We ran Boltzmann transport at a constant relaxation time (r²SCAN's bands fitted to HSE06's, with spin-orbit coupling) on delafossite CuBO2 (temperature: 600, bands: hse06, doping: 21) and found that its Seebeck coefficient with 10²¹ electrons per cm³ at 600 K from the bands alone is -106 μV/K, its conductivity mass with 10²¹ electrons per cm³ at 600 K is 0.62 mₑ, its complexity factor with 10²¹ electrons per cm³ at 600 K is 5.4, its peak power factor with electrons at 600 K for 10 fs is 51.9 μW/(cm K²), its peak power factor with electrons at 600 K for 10 fs along the best axis is 57.6 μW/(cm K²) and its ratio of the best axis's peak power factor with electrons at 600 K to the worst axis's at that doping is 1.2. We ran Boltzmann transport at a constant relaxation time (r²SCAN's bands fitted to HSE06's, with spin-orbit coupling) on CaC2 (space group Pa-3, no. 205) (temperature: 600, bands: hse06, doping: 21) and found that its Seebeck coefficient with 10²¹ electrons per cm³ at 600 K from the bands alone is -81 μV/K, its conductivity mass with 10²¹ electrons per cm³ at 600 K is 0.74 mₑ, its complexity factor with 10²¹ electrons per cm³ at 600 K is 2.7, its peak power factor with electrons at 600 K for 10 fs is 28.0 μW/(cm K²), its peak power factor with electrons at 600 K for 10 fs along the best axis is 28.0 μW/(cm K²) and its ratio of the best axis's peak power factor with electrons at 600 K to the worst axis's at that doping is 1.0.